Simulation summary

DFT (PBEsol) predicts that cubic Cs2AgBiCl6 [#225] (lattice parameters set to Cs2AgInCl6 values) has a mean nearest-neighbour (NN) spacing of 2.782 Å and a ⟨d⟩ from the Bi site to its 6 NNs of 2.644 Å.
DFT (PBE) predicts that orthorhombic WTi2VO8 [#47] (uniaxially strained by -1.5% along [100], zero transverse strain) has a mean nearest-neighbour (NN) spacing of 1.958 Å, a shortest O–neighbor distance in the first coordination shell of 1.941 Å and a largest O–ligand distance in the first coordination shell of 2.023 Å.
PBE+D3(BJ) predicts that tetragonal Tl2SbBi [#99] (lattice parameters set to In2SbBi values) has a mean nearest-neighbour (NN) spacing of 3.421 Å and a ⟨d⟩ from the Tl site to its 12 NNs of 3.429 Å.
r2SCAN meta-GGA predicts that tetragonal Ba2ZrNbO6 [#123] (lattice parameters set to Sr2ZrNbO6 values) has a mean nearest-neighbour (NN) spacing of 2.197 Å and a ⟨d⟩ from the Ba site to its 12 NNs of 2.896 Å.
DFT (PBEsol) predicts that a two-dimensional crystal of AlPS4 has a mean nearest-neighbour (NN) spacing of 2.109 Å, a thickness excluding van der Waals radii of 3.660 Å, a unit-cell edge length a of 7.252 Å, a unit-cell edge length b of 10.86 Å and a ⟨d⟩ from the Al site to its 6 NNs of 2.429 Å.
DFT (PBEsol) predicts that rhombohedral EuSrAsI [#160] (under +4.5% shear between [1-100] and [0001]) has a mean nearest-neighbour (NN) spacing of 3.044 Å, a shortest Eu–neighbor distance in the first coordination shell of 2.944 Å and a largest Eu–ligand distance in the first coordination shell of 2.974 Å.
DFT (PBEsol) gives a sheet of Ba3ICl5 a mean nearest-neighbour (NN) spacing of 3.078 Å, a thickness excluding van der Waals radii of 3.249 Å, a unit-cell edge length a of 8.273 Å and a ⟨d⟩ from the Ba site to its 6 NNs of 3.105 Å.
r2SCAN meta-GGA predicts that NbMoRu6 [P4/mmm] (+3% biaxial strain in the (001) plane, other dimensions held) has a mean nearest-neighbour (NN) spacing of 2.748 Å, a shortest Ru–neighbor distance in the first coordination shell of 2.729 Å and a largest Ru–ligand distance in the first coordination shell of 2.806 Å.
DFT (PBE) gives tetragonal Ba2SrTi3O9 [#99] (-2.4% (001) biaxial strain, out-of-plane dimension fixed) a mean nearest-neighbour (NN) spacing of 2.060 Å, a shortest Sr–neighbor distance in the first coordination shell of 2.665 Å and a largest Sr–ligand distance in the first coordination shell of 2.874 Å.
DFT (PBEsol) gives tetragonal LuPtCd2 [#123] (lattice parameters set to LuPtIn2 values) a mean nearest-neighbour (NN) spacing of 2.992 Å and a ⟨d⟩ from the Cd site to its 12 NNs of 3.062 Å.
DFT (PBE) gives a two-dimensional crystal of ordered Zn0.5Cd0.5PS3 (-2% equibiaxial in-plane strain) a mean nearest-neighbour (NN) spacing of 2.161 Å, a thickness excluding van der Waals radii of 3.362 Å, a shortest S–neighbor distance in the first coordination shell of 2.042 Å and a largest S–ligand distance in the first coordination shell of 2.042 Å.
DFT (PBE) predicts that orthorhombic ordered Sn0.25Ge0.25Si0.5O2 [#47] (under +1.5% shear between [100] and [001]) has a mean nearest-neighbour (NN) spacing of 1.843 Å, a shortest Si–neighbor distance in the first coordination shell of 1.759 Å and a largest Si–ligand distance in the first coordination shell of 1.970 Å.